DFT results

Compound, System, Functional, Remark, Result
"aqueous conversion of [WO(C4H4O5)(OH)2] (distorted octahedral, singlet, ligand bound by 1 alcohol O and 2 carboxyl O, protonated at carboxyl O) to [WO(C4H4O5)(OH)2(H2O)] (octahedral, singlet, ligand bound by 1 alcohol O and 1 carboxyl O, protonated at carboxyl O)", "balanced by liquid water; ligand, in any protonation state: L-malate", r²SCAN-D4/SMD//B3LYP-D4 with no outer waters, not checked against measurements, standard Gibbs energy change at 25 °C 5.1 kJ/mol
WF5 adsorbed on the W (110) facet, -, rev-vdW-DF2, -, zero-point energy change on adsorption 0.03 eV; net Bader charge on the adsorbate -1.34 e; work function change on adsorption (one adsorbate per 1.14 nm²) 0.82 eV; highest harmonic wavenumber of the adsorbate 591 cm-1
non-crystalline In–Ga–Zn oxide with [In]:[Ga]:[Zn] = 5:1:6, "O atom (bonded to 3 In at 2.03 to 2.09 Å), quenched structure 4, no defects", r2SCAN, such values missed their lab check; a learned potential made the glass, quadrupole coupling C_Q of ¹⁷O 3.48 MHz; field-gradient asymmetry η 0.67
clean Cu(111) surface, "inhibitor layer of chlorotrimethylsilane (bound by SiMe3Cl → SiC3H9* + Cl*), 1.48 nm² supercell", rev-vdW-DF2//r²SCAN+rVV10, r2SCAN+rVV10 missed its lab check on layers' densities and losses; this layer may not form, saturation coverage (until sites run out or further molecules gain over 0.5 eV less than the first) 2.0 molecules per nm²